DFT results

Within PBEsol, the band of the torsion of CH3 bonded to N (mixed with the skeletal bend at Hf bonded to three N and O; rock of CH3 bonded to N; 2 modes per cell) at the reacting site after the step Zn-O-H* + Hf(NMe2)4 → Zn-O-Hf(NMe2)3* + HNMe2 (earlier: ZnMe2 binds at O-H and loses Me as CH4, then H2O replaces the grafted group's Me with OH, releasing CH4) on Q³ α-cristobalite SiO₂(101) surface (4.9 SiOH nm⁻²) (1.6 nm² surface cell) (remark: not checked against measurements; the product may have lower forms; rough, from few k-points) is found to have an IR intensity per cell summed over both in-plane directions of 29 km/mol.